Computed values

HgZn4Se4Te (R3m) / MACE-MPA-0+D3(BJ) (machine-learned potential) / G<sub>Hill</sub>: 15.92 GPa / modulus of elasticity (Hill average): 43.50 GPa / elastic stiffness constant C<sub>11</sub>: 79.20 GPa / elastic stiffness constant C<sub>12</sub>: 37.80 GPa / elastic stiffness constant C<sub>13</sub>: 38.59 GPa / elastic stiffness constant C<sub>33</sub>: 104.6 GPa
C4 Mo1 Si2 Ti1 (#156) / MS-PBEl / electronic DOS in a window of about ±0.4 eV centered on the Fermi energy: 0.293 states/eV per atom